We ran DFT (LDA) on Na2CuAg3Cl6 (space group C2, no. 5) (remark: doubtful: it includes the strain energy of another functional's geometry) and found that its ΔH_mix relative to CuAgCl2 (P-4m2) and NaAgCl2 (P-4m2) is -2.543 meV atom⁻¹.